Within PBEsol on r2SCAN geometries, Mo on Ni's site in amorphous Ni60Nb40 (mean over sites) (remark: the same calculation in r2SCAN missed its lab check; a learned potential made the glass; only 1 site gave a value; sites were chosen for an easy hop of the host's atom) is found to have an activation energy of the vacancy hop relative to Ni's own (barrier difference less binding) of -0.11 eV.
Sb_Ni substitutional defect in amorphous Zr61Ni39 (averaged over sites) was studied in r2SCAN (remark: this method missed its lab check; a learned potential made the glass; some hops differ from the host atom's; some hops end in hardly any well; only 2 sites gave a value; sites were chosen for an easy hop of the host's atom), where its activation energy of the vacancy hop relative to Ni's own (barrier difference less binding) equals -0.17 eV.
Within r2SCAN, Rh on Ni's site in amorphous Ni50Ta50 (mean over sites) (remark: this method missed its lab check; a learned potential made the glass; only 2 sites gave a value; sites were chosen for an easy hop of the host's atom) is found to have an activation energy of the vacancy hop relative to Ni's own (barrier difference less binding) of -0.25 eV.
Within r2SCAN, Cu_Ni substitutional defect in amorphous Ni60Nb40 (averaged over sites) (remark: this method missed its lab check; a learned potential made the glass; only 2 sites gave a value; sites were chosen for an easy hop of the host's atom) is found to have an activation energy of the vacancy hop relative to Ni's own (barrier difference less binding) of -0.16 eV.
Rh_Ni substitutional defect in amorphous Ni50Zr50 (averaged over sites) was studied in PBEsol on r2SCAN geometries (remark: the same calculation in r2SCAN missed its lab check; a learned potential made the glass; only 1 site gave a value; sites were chosen for an easy hop of the host's atom), where its activation energy of the vacancy hop relative to Ni's own (barrier difference less binding) equals -0.01 eV.
Au_Ni substitutional defect in amorphous Ni50Zr50 (averaged over sites) was studied in r2SCAN (remark: this method missed its lab check; a learned potential made the glass; only 1 site gave a value; sites were chosen for an easy hop of the host's atom), where its activation energy of the vacancy hop relative to Ni's own (barrier difference less binding) equals -0.09 eV.
W_Ni substitutional defect in amorphous Ni50Ta50 (averaged over sites) was studied in RPBE on r2SCAN geometries (remark: the same calculation in r2SCAN missed its lab check; a learned potential made the glass; only 1 site gave a value; sites were chosen for an easy hop of the host's atom), where its activation energy of the vacancy hop relative to Ni's own (barrier difference less binding) equals 0.17 eV.
Within r2SCAN, Mo_Ni substitutional defect in amorphous Ni55W45 (averaged over sites) (remark: this method missed its lab check; a learned potential made the glass; only 1 site gave a value; sites were chosen for an easy hop of the host's atom) is found to have an activation energy of the vacancy hop relative to Ni's own (barrier difference less binding) of -0.31 eV.
Ir_Ni substitutional defect in amorphous Ni55W45 (averaged over sites) was studied in PBEsol on r2SCAN geometries (remark: the same calculation in r2SCAN missed its lab check; a learned potential made the glass; sites were chosen for an easy hop of the host's atom), where its activation energy of the vacancy hop relative to Ni's own (barrier difference less binding) equals 0.06 eV.